First-principles data

With HSE06, we obtain for the point defect P_Co× in BaCo2P2O8 (R-3) (52-atom cell) a theoretical energy gap between occupied and unoccupied states of 2.008 eV, a total spin magnetic moment of the cell of 20 μB and a max. atomic spin moment ms of 2.680 μB.

With rVV10, we obtain for the point defect Ni_S (site 2 of 3) in TiS3 (P21/m) (4.17% Ni) a theoretical energy gap between occupied and unoccupied states of 0.156 eV.

Calculations on the point defect Si_As (site 3 of 5) in ordered In0.75Ga0.25As0.625Sb0.375 (Pm) (1 in 10) with HSE06 yield a theoretical energy gap between occupied and unoccupied states of 0.000 eV.

With LDA, we obtain for PtPdTe2Se2 (Pc) a theoretical energy gap between occupied and unoccupied states of 0.000 eV.

Calculations on the point defect Cd_In (site 5 of 5) in In5GaNAs5 (P1) (1 in 10) with HSE06 yield a theoretical energy gap between occupied and unoccupied states of 0.000 eV.

With HSE06, we obtain for Er substituting for Mo in scheelite-type BaMoO4 (I41/a) (1 in 4) a theoretical energy gap between occupied and unoccupied states of 2.191 eV, a total spin magnetic moment of the cell of 6 μB and a max. atomic spin moment ms of 3.054 μB.

With HSE06, we obtain for Si substituting for N (next to 4 Sc and 2 Y) in YSc6InN8 (C2/m) (1 in 16) (remark: doubtful: a missing or small moment may come from starting with too little spin, or none) a theoretical energy gap between occupied and unoccupied states of 0.000 eV.

Calculations on the point defect Nb_Al (15-fold site) in Fe3Al2Si3 (P-1) (1 in 8) with HLE17 (remark: doubtful) yield a theoretical energy gap between occupied and unoccupied states of 0.000 eV.

With vdW-DF-cx, we obtain for Hg3SSe2 (Cc) a theoretical energy gap between occupied and unoccupied states of 0.000 eV.

With DD-RSH-CAM, we obtain for the point defect In_Sr in cubic SrTiO3 (1 in 8) a theoretical energy gap between occupied and unoccupied states of 1.606 eV, a total spin magnetic moment of the cell of 1 μB and a max. atomic spin moment ms of 0.573 μB.

Calculations on the point defect V_In× (site 2 of 7) in ordered In0.875Ga0.125Te0.375Se0.625 (P3m1) (48-atom cell) with r2SCAN+D3(BJ) yield a theoretical energy gap between occupied and unoccupied states of 0.000 eV.

With HSE06, we obtain for the point defect V_Si× (site 1 of 14) in ordered Ge0.125Si0.875 (P1) (32-atom cell) a theoretical energy gap between occupied and unoccupied states of 0.000 eV.

With HSE06, we obtain for As substituting for O (site 2 of 3) in ZnSO4 (Pnma) (3.12% As) a theoretical energy gap between occupied and unoccupied states of 2.453 eV, a total spin magnetic moment of the cell of 1 μB and a max. atomic spin moment ms of 0.432 μB.

Calculations on Pb7S5SeTe (Imm2) with LDA yield a theoretical energy gap between occupied and unoccupied states of 0.120 eV.

Calculations on a neutral H interstitial in Zr2TiSe6 (P-3m1) (36-atom cell) with r2SCAN+D3(BJ)-ATM yield a theoretical energy gap between occupied and unoccupied states of 0.000 eV.

With LAK, we obtain for the point defect Li_Sn in rock-salt SnSe (Fm-3m) (1 in 16) a theoretical energy gap between occupied and unoccupied states of 0.000 eV.

With SOGGA, we obtain for the point defect In_Ga (site 8 of 8) in ordered GaAs0.5Sb0.5 (P1) (1 in 16) a theoretical energy gap between occupied and unoccupied states of 0.097 eV.

Calculations on Na2CoF2Cl2 (C2/m) with sX-LDA yield a theoretical energy gap between occupied and unoccupied states of 5.717 eV and a max. atomic spin moment ms of 2.816 μB.

Calculations on N substituting for O (site 2 of 4) in Ba2MnO3 (C2/c) (1 in 12) with PBEsol (remark: not the ground state) yield a theoretical energy gap between occupied and unoccupied states of 0.151 eV.

With optB86b-vdW, we obtain for the point defect Bi_In in inverse perovskite Ti3InN (1 in 8) (remark: doubtful: the moment doesn't fit the electron count, so bands are partly filled on this k-mesh) a theoretical energy gap between occupied and unoccupied states of 0.000 eV.

With HSE06, we obtain for the point defect Ga_Zn in Sr2MnZnO2S2 (Cm) (1 in 4) a theoretical energy gap between occupied and unoccupied states of 0.000 eV.

Calculations on vanadium at the copper position in Cu3N (Pm-3m) (1 in 24) with HSE06 (remark: doubtful: the moment doesn't fit the electron count, so bands are partly filled on this k-mesh) yield a theoretical energy gap between occupied and unoccupied states of 0.000 eV, a total spin magnetic moment of the cell of 2.5 μB and a max. atomic spin moment ms of 2.102 μB.

Calculations on Cd2GeAs4 (Pnma) with optB88-vdW yield a theoretical energy gap between occupied and unoccupied states of 0.038 eV.

With PBE0, we obtain for the point defect Ta_Ru× in MgTaRuIr (F-43m) (32-atom cell) (remark: doubtful: the moment doesn't fit the electron count, so bands are partly filled on this k-mesh) a theoretical energy gap between occupied and unoccupied states of 0.000 eV, a total spin magnetic moment of the cell of 0.750 μB and a max. atomic spin moment ms of 0.413 μB.

Calculations on the point defect V_F× (site 2 of 3) in MgAuF5 (P-1) (28-atom cell) with HSE06 yield a theoretical energy gap between occupied and unoccupied states of 2.855 eV, a total spin magnetic moment of the cell of 1 μB and a max. atomic spin moment ms of 0.509 μB.

With HSE06, we obtain for the point defect W_As in TaAs (I41md) (25% W) a theoretical energy gap between occupied and unoccupied states of 0.000 eV.

Calculations on the point defect Mn_V in CaV2O5 (Pmmn) (1 in 8) with DD-RSH-CAM yield a theoretical energy gap between occupied and unoccupied states of 3.392 eV, a total spin magnetic moment of the cell of 2 μB and a max. atomic spin moment ms of 2.951 μB.

Calculations on the point defect Si_Sn× (site 1 of 7) in ordered Sn0.4375Si0.0625Ge0.5 (P1) (32-atom cell) with r²SCAN yield a theoretical energy gap between occupied and unoccupied states of 0.000 eV.

With r2SCAN+D4, we obtain for Bi substituting for Te (site 4 of 4) in Ga8Te4SeS3 (Pm) (1 in 8) a theoretical energy gap between occupied and unoccupied states of 0.000 eV.

With HSE06, we obtain for the point defect Cu_Zn in orthorhombic ZnGeN2 (Pna21) (1 in 8) a theoretical energy gap between occupied and unoccupied states of 1.994 eV, a total spin magnetic moment of the cell of 1 μB and a max. atomic spin moment ms of 0.692 μB.

Calculations on S substituting for P (site 1 of 2) in In6P2As3Sb (P1) (1 in 4) with r2SCAN+rVV10 yield a theoretical energy gap between occupied and unoccupied states of 0.000 eV.

Calculations on ordered Hf0.5Ti0.5SSe (C2/m) with r2SCAN+D3(BJ) yield a theoretical energy gap between occupied and unoccupied states of 0.188 eV and a theoretical widest gap in the density of states around EF of 0.210 eV.